* CsRbNaAlH6 (F-43m): PBEsol+D3(BJ) (remark: doubtful: it includes the strain energy of another functional's geometry) E_mix (ref. Rb2NaAlH6 and Cs2NaAlH6, both Fm-3m) 3.298 meV per atom